Simulation summary

- Cu$_{2}$BeSiTe$_{4}$ in I$\bar{4}$2m: r2SCAN+rVV10 shifted to the HSE06 gap ordinary-ray index of refraction at a wavelength of 589 nm 3.10, refractive index along the c axis at 589 nm 3.54
- C$_{10}$H$_{12}$N$_{4}$O$_{4}$ in P2$_{1}$: r2SCAN+rVV10 shifted to the HSE06 gap refractive index at 589 nm for light polarized at 15° to a 1.69, refractive index n along [010] at λ = 589 nm 1.74, principal refractive index at 589 nm (axis inclined 17° to c) 1.85
- K$_{2}$CrTe$_{3}$O$_{12}$ in C2/m: r2SCAN shifted to the HSE06 gap refractive index at 589 nm nearly normal to the ab plane 1.88, refractive index n along [010] at λ = 589 nm 1.97, refractive index at 589 nm for light polarized at 3° to a 2.13
- CaAg$_{2}$S$_{2}$ in P$\bar{3}$m1: r2SCAN shifted to the HSE06 gap ordinary-ray index of refraction at a wavelength of 589 nm 2.67, refractive index along the c axis at 589 nm 2.97